Computed values

r2SCAN predicts that Ba2 Ir1 N2 Pt1 [Pmmm] has a D(E_F) of 0.29 per eV per atom.

r2SCAN gives Fe9 V2 Zr1 [R-3m] a D(E_F) of 0.50 per eV per atom.

r2SCAN predicts that Ga3 Pt5 [Pbam] has a D(E_F) of 0.29 per eV per atom.

r2SCAN predicts that Al1 Hf3 Zn3 [Imm2] has a D(E_F) of 0.57 per eV per atom.

r2SCAN predicts that Mg4 Pd5 Ti1 [P4/mmm] has a D(E_F) of 0.41 per eV per atom.

r2SCAN gives Ag1 Au1 La2 Sn2 [P3m1] a D(E_F) of 0.080 per eV per atom.

r2SCAN gives Mg1 Y3 Zn8 [R3m] a D(E_F) of 0.40 per eV per atom.

r2SCAN predicts that Ag5 Au6 Ga1 [Immm] has a D(E_F) of 0.28 per eV per atom.